DFT results

Calculations on C15H13NO3 in P-1 with r2SCAN+rVV10 yield a first-neighbor distance r(C–H) of 1.08 Å, a first-neighbor distance r(O–N) of 1.22 Å, a first-neighbor distance r(C–O) of 1.38 Å and a C–C nearest-neighbor distance of 1.39 Å. Calculations on Y3Au4Ge4 in Immm with r²SCAN yield a first-neighbor distance r(Au–Ge) of 2.55 Å, a first-neighbor distance r(Y–Au) of 3.07 Å and a first-neighbor distance r(Y–Ge) of 3.11 Å. Calculations on Sr2YPt9 in R-3m with r²SCAN yield a Pt–Pt nearest-neighbor distance of 2.69 Å, a first-neighbor distance r(Y–Pt) of 3.12 Å and a first-neighbor distance r(Sr–Pt) of 3.14 Å. With r²SCAN, we obtain for AgAuAl in I4mm a first-neighbor distance r(Au–Al) of 2.68 Å and a first-neighbor distance r(Ag–Al) of 2.78 Å.